Formula & Symmetry & Case & Method & Remark & γ$_{surf}$ [J m-2] \\
\hline
CaCoTeO5 & C2/c & (110) surface, 10.1 Å film & HSE06 hybrid DFT & - & 0.78 \\
L21 VNi$_2$Al(110) surface & - & 8.1 Å thick film & HSE06 hybrid DFT & doubtful: it includes the strain energy of another functional's geometry & 2.16 \\
Ti$_5$GaSb$_2$(101) surface & I4/mcm & 6.9 Å thick film & PET-OMat-S (machine-learned potential) & - & 1.45 \\
Pt2Au3Ag2 & C2/m & (001) surface, 17.0 Å film & EAM (force field) & - & 1.05 \\
HfNbTi3C5 & I4mm & (110) surface, 4.4 Å film & HSE12s & doubtful: it includes the strain energy of another functional's geometry & 1.93 \\
Sc6IrAs2 & P-62m & (10-10) surface, 6.3 Å film & HSE12s & doubtful: it includes the strain energy of another functional's geometry & 0.91 \\
KIrF$_6$(11$\bar{2}$0) surface & R$\bar{3}$m & 11.4 Å thick film & DFT (PBEsol) & - & 0.07 \\
ScNiSn(110) surface & F$\bar{4}$3m & 6.5 Å thick film & DFT-LDA & - & 1.76 \\
Cu$_6$Zn$_5$Al(010) surface & Cmmm & 6.3 Å thick film & PET-MAD-S 1.6 (machine-learned potential) & - & 1.34 \\
MgZrRhZn & F-43m & (110) surface, 9.1 Å film & DFT (PBEsol) & - & 1.56 \\
Pb$_2$CdSe$_2$Te(11$\bar{2}$0) surface & P$\bar{3}$m1 & 8.6 Å thick film & DFT (PBEsol) & - & 0.29 \\
WSb$_2$S(010) surface & C2/m & 6.4 Å thick film & r2SCAN meta-GGA & - & 0.89 \\